According to r2SCAN+rVV10, H2S adsorbed on α-quartz SiO2(10-10) with 7.6 vicinal silanols per nm² (intact molecule, surface coverage 0.76 nm^-2) (remark: this method missed its lab check) has an electronic adsorption energy ΔE_ads, exothermic negative of -0.38 eV. According to rev-vdW-DF2//r2SCAN+rVV10, TMA on Si(110) whose top Si atoms each carry one H (intact molecule, surface coverage 0.80 nm^-2) (remark: not checked against measurements; counts from the monomer, though the vapour can be largely dimers) has an electronic adsorption energy ΔE_ads, exothermic negative of -0.44 eV. According to vdW-DF2, the CF/TiN(100) adsorption system with a bare substrate (intact molecule, surface coverage 0.86 nm^-2) (remark: the same calculation in r2SCAN+rVV10 missed its lab check; at best metastable, as a reacted form is lower in r2SCAN+rVV10) has an electronic adsorption energy ΔE_ads, exothermic negative of -3.02 eV. According to r2SCAN+rVV10, H₂S on a fluorinated rutile SnO₂(110) slab with 4.7 terminal and 4.7 bridging F per square nanometre (intact molecule, surface coverage 0.78 nm^-2) (remark: not checked against measurements; depends on the slab's thickness) has an electronic adsorption energy ΔE_ads, exothermic negative of -0.50 eV. At the r2SCAN+rVV10//rev-vdW-DF2 level, SiHCl₃ on Ni/Si-terminated NiSi(111) with 2.6 preadsorbed Si atoms per nm² (periodic surface cell of 1.16 square nanometres) (remark: the same calculation in rev-vdW-DF2 missed its lab check on clean surfaces) shows an adsorbate binding energy (negative = attractive) of -0.41 eV and a ΔE_ads relative to the clean surface (positive = weaker adsorption) of 0.01 eV. At the optB88-vdW//rev-vdW-DF2 level, Ru(C2H5)Cp(CO)2 adsorbed on Ru(10-15) precovered with 5.9 O per nm² (1.69 nm² cell) (remark: the same calculation in rev-vdW-DF2 missed its lab check on clean surfaces; the layer rearranges into a higher form than its reference, and a lower one may exist; the search may have missed a lower arrangement of the layer) shows an adsorbate binding energy (negative = attractive) of -2.51 eV and a ΔE_ads relative to the clean surface (positive = weaker adsorption) of 0.82 eV. According to r2SCAN+rVV10, SiH2(NHtBu)2 adsorbed on β-Si3N4(0001) with 6.0 F and 6.0 NH per nm² (coverage 0.67 per nm², intact) (remark: not checked against measurements) has an electronic adsorption energy ΔE_ads, exothermic negative of -0.72 eV. According to optB88-vdW//rev-vdW-DF2, CpH adsorbed on Al-terminated RuAl(100) (remark: the same calculation in rev-vdW-DF2 missed its lab check) has an adsorbate binding energy (negative = attractive) of -1.57 eV and an E_form using CH₄ gas and H₂ gas as references of 4.40 eV. At the rev-vdW-DF2//r2SCAN+rVV10 level, amorphous Al₂O₃ bearing 7.2 OH per nm², with adsorbed H₂O (intact molecule, surface coverage 0.90 nm^-2) (remark: not checked against measurements; one small patch, and a learned potential made the glass; the surface is metastable, as it has a lower form) shows an electronic adsorption energy ΔE_ads, exothermic negative of -0.81 eV. At the HSE06-D3//r2SCAN+rVV10 level, CF₃COOH adsorbed on OH-terminated 4H-SiC(0001), with one OH on each top Si atom (intact molecule, surface coverage 1.02 nm^-2) (remark: not checked against measurements; an idealized termination) shows an electronic adsorption energy ΔE_ads, exothermic negative of -0.66 eV. At the rev-vdW-DF2 level, N₂ adsorbed on Mo(110)-(2×1)-O with 0.5 ML O in threefold hollows (intact molecule, surface coverage 0.89 nm^-2) (remark: not checked against measurements) shows an electronic adsorption energy ΔE_ads, exothermic negative of -0.32 eV. At the RPA+rSE@PBEsol//r2SCAN+rVV10 level, H₂O on clean anatase TiO₂(101) (intact molecule, surface coverage 0.86 nm^-2) (remark: this method missed its lab check) shows an electronic adsorption energy ΔE_ads, exothermic negative of -1.21 eV. At the RPBE-D3//r2SCAN+rVV10 level, C₂H₂ adsorbed at the fluorinated (1̄11) face of monoclinic HfO₂, 18.3 F per square nanometre (intact molecule, surface coverage 0.76 nm^-2) (remark: not checked against measurements; the surface is metastable, as it has a lower form) shows an electronic adsorption energy ΔE_ads, exothermic negative of -0.23 eV. According to ωB97M-V//r2SCAN+rVV10, pyridine adsorbed on Ge(100)-(2×1), with one Cl on each dimer atom (coverage 0.78 per nm², intact) (remark: not checked against measurements; a bond of the surface opens) has an electronic adsorption energy ΔE_ads, exothermic negative of -0.60 eV. At the r2SCAN+rVV10//rev-vdW-DF2 level, MoOCl4 adsorbed on Si-terminated tetragonal MoSi2(112) (remark: the same calculation in rev-vdW-DF2 missed its lab check; the surface itself rearranges) shows an adsorbate binding energy (negative = attractive) of -3.27 eV and a formation energy (reference phases: Mo(s), HCl(g), H₂O(g), H₂(g)) of -3.96 eV. According to vdW-DF2, the C₂H₂/NiAl(110) adsorption system with a bare substrate (intact molecule, surface coverage 1.08 nm^-2) (remark: the same calculation in r2SCAN+rVV10 missed its lab check) has an electronic adsorption energy ΔE_ads, exothermic negative of -1.19 eV. At the r2SCAN+rVV10 level, atomic Cl adsorbed on GaN(0001), with three F for every four top Ga atoms (coverage 0.95 per nm²) (remark: not checked against measurements; a self-trapped state could be lower; the gap nearly closes, so it's sensitive to the cell and method; the slab has an unscreened polarization field; a bond of the surface opens) shows an electronic adsorption energy ΔE_ads, exothermic negative of -1.86 eV and an E_ads (vs. ½ Cl₂) of -0.55 eV. At the rev-vdW-DF2//r2SCAN+rVV10 level, BF₃/AlN(0001) with NH₂ and NH₃ on the top-layer Al atoms in a 3:1 ratio (intact molecule, surface coverage 1.00 nm^-2) (remark: not checked against measurements; the slab has an unscreened polarization field) shows an electronic adsorption energy ΔE_ads, exothermic negative of -1.00 eV. According to r2SCAN+rVV10//rev-vdW-DF2, AlH2I adsorbed on Al/Sc-terminated Al3Sc(111) (remark: the same calculation in rev-vdW-DF2 missed its lab check; some starts fell apart, so it may be short-lived) has an adsorbate binding energy (negative = attractive) of -2.06 eV and an E_form (ref. Al(s), HI(g), H₂(g)) of -2.05 eV. According to r2SCAN+rVV10, Mo(CO)₆ on (2×1) Si₀.₅Ge₀.₅(100) with the dimer dangling bonds saturated by hydrogen, one H per dimer atom (intact molecule, surface coverage 0.82 nm^-2) (remark: not checked against measurements; one random arrangement of the alloy) has an electronic adsorption energy ΔE_ads, exothermic negative of -0.43 eV. According to r2SCAN+rVV10, atomic Cl adsorbed on fluorinated monoclinic ZrO2(001), with 7.5 bridging F per nm² (areal density of adsorbates: 0.93 nm⁻²) (remark: not checked against measurements) has an electronic adsorption energy ΔE_ads, exothermic negative of -1.10 eV and an E_ads (vs. ½ Cl₂) of 0.21 eV. At the r2SCAN+rVV10 level, AlCl₃ on bare CoSi₂(111) terminated by a Si-Co-Si trilayer (intact molecule, surface coverage 0.91 nm^-2) (remark: not checked against measurements; counts from the monomer, though the vapour can be largely dimers) shows an electronic adsorption energy ΔE_ads, exothermic negative of -1.81 eV. According to r2SCAN+rVV10, SiMe3Cl adsorbed on bare GaAs(110) (coverage 0.74 per nm², intact) (remark: this method missed its lab check) has an electronic adsorption energy ΔE_ads, exothermic negative of -0.61 eV. At the r2SCAN+rVV10 level, (2,4-dimethylpentadienyl)(ethylcyclopentadienyl)ruthenium adsorbed on bare α-MoO3(010) (intact molecule, surface coverage 0.77 nm^-2) (remark: not checked against measurements; electrons probably enter the slab's conduction band, so it's sensitive to the cell and method) shows an electronic adsorption energy ΔE_ads, exothermic negative of -1.12 eV. At the rev-vdW-DF2 level, (1,5-cyclooctadiene)(ethylcyclopentadienyl)iridium adsorbed on bare Ir(111) (intact molecule, surface coverage 0.63 nm^-2) (remark: the same calculation in r2SCAN+rVV10 missed its lab check) shows an electronic adsorption energy ΔE_ads, exothermic negative of -1.25 eV.